crystal, space group, case, method, remark, γ_surf [J m⁻²]
CrB-type ZrAl, Cmcm, (100)-oriented surface, r²SCAN, -, 1.88
monoclinic Mn2FeGaN, C2/m, (110)-oriented surface, r²SCAN, -, 1.27
orthorhombic TiNi6Zn5, Cmmm, "(310)-oriented surface, ISPIN = 1", r²SCAN, -, 1.91
UNbC2, R-3m, (10-14) surface, PBEsol, -, 1.94
rhombohedral NaBa3TaO6, R-3c, (11-20)-oriented surface, r²SCAN, -, 0.83
monoclinic MgMn2Mo3O12, P2/c, (010)-oriented surface, r²SCAN+U, -, 0.49
tetragonal CuCdF4, I4/mcm, (112)-oriented surface, r²SCAN+U+rVV10, -, 0.75
tetragonal CuAlGeTe4, I-4, (112)-oriented surface, r²SCAN+rVV10, may be polar, 0.56
orthorhombic TiMoPd6, Pmm2, (100)-oriented surface, r²SCAN, -, 1.82
rhombohedral ScAl2CON, R-3m, (0001)-oriented surface, r²SCAN, may be polar, 2.35
tetragonal In2SnSe, I-42d, (102)-oriented surface, r²SCAN+rVV10, -, 0.54
Ag8Ga7AlO16, P1, (100) surface, r²SCAN, -, 1.02
tetragonal Y2Cu2Cd, P4/mbm, (211)-oriented surface, r²SCAN, -, 1.18
hexagonal Tb5NiPb3, P63/mcm, "(21-32)-oriented surface, ISPIN = 1", r²SCAN, -, 1.10
monoclinic Lu2Mo4O15, P21/c, (010)-oriented surface, r²SCAN, -, 0.55
ZnGaSbTe, R3m, (01-18) surface, r²SCAN+rVV10, -, 0.56
orthorhombic Tl2Cu2SnTe4, Fmm2, (010)-oriented surface, r²SCAN, -, 0.17
trigonal Ti5N4, P-3m1, (10-12)-oriented surface, r²SCAN, -, 2.01
triclinic Nd8Cr7IrO24, P-1, (201)-oriented surface, r²SCAN+U, -, 1.61
monoclinic Ag2HgGeSeS3, Cm, (110)-oriented surface, r²SCAN, -, 0.30
Zr3Mn4Si4, Immm, (001) surface, r²SCAN, -, 2.11
Ba9Y2Si6O24, R-3, (10-14) surface, r²SCAN, -, 0.97
rhombohedral Mg12Cd4Te15Se, R3m, (41-50)-oriented surface, r²SCAN, -, 0.52
orthorhombic Pd6Au5Bi, Immm, (100)-oriented surface, RPBE, -, 0.82
ScGeTe4, Cmc21, (010) surface, r²SCAN+rVV10, -, 0.20
BaPtZn, P63/mmc, (20-23) surface, r²SCAN, -, 0.68
hexagonal La5Pb3, P63/mcm, (10-12)-oriented surface, r²SCAN, -, 0.77
CaAu5, F-43m, (110) surface, r²SCAN, -, 0.85
cubic EuPd3B, Pm-3m, (211)-oriented surface, r²SCAN+rVV10, -, 1.43
trigonal Ni7TiO16, P-3m1, "(01-13)-oriented surface, ISPIN = 1", r²SCAN+U+rVV10, may be polar, 1.13
hexagonal Fe3Ni13, P-6m2, (10-11)-oriented surface, r²SCAN, -, 2.41
rhombohedral Fe2Co2Ge, R-3m, (10-17)-oriented surface, r²SCAN, -, 2.19